First-principles data

Task: estimate the PET-OMAD-S (machine-learned potential) result for trigonal Nb4Ga2BC [P-3m1, no. 164].
Answer: relative energy vs. P-31m ordering 15.71 meV atom⁻¹